Computed values

Calculations on CrFe2Rh (I4/mmm, no. 139) with LDA (remark: doubtful) yield a theoretical band gap of 0.0 eV.

Calculations on SrAg3 (Pmmn, no. 59) with HSE06 yield a theoretical band gap of 0.0 eV.

With r²SCAN, we obtain for MnFe9CoPt (I4/mmm, no. 139) (ordered, space group I4/mmm, 100% unlike pairs) a theoretical band gap of 0.0 eV.

With HSE06, we obtain for La2NiGaO6 (C2/m) (spins alternating (001) planes) a theoretical band gap of 1.9 eV.